Computed values

- orthorhombic ordered KTa₀.₅Nb₀.₅O₃ (Pmm2): GGA-PBEsol volume 12.7 Å³ per atom
- tetragonal As₂VY (P4/mmm), under biaxial strain of +1.5% in the (001) plane: GGA-PBEsol volume 20.8 Å³ per atom